First-principles data

PW6B95-D3(BJ)//ωB97X-D3(BJ) run on gas-phase CuI + (CH₃)₂NNH₂ ⟶ Cu(CH₃N(CH₃)NH) + HI (remark: the same calculation in ωB97M-V missed its lab check on transition metals' reaction enthalpies) finished: enthalpy change from reactants to products at 298 K = 151.8 kJ/mol
PBE0-D3(BJ)//ωB97X-D3(BJ) run on gas-phase reaction Sn(N(CH₃)₂)4 + HI → Sn(N(CH₃)₂)3I + HN(CH₃)₂ finished: enthalpy change from reactants to products at 298 K = -126.9 kJ/mol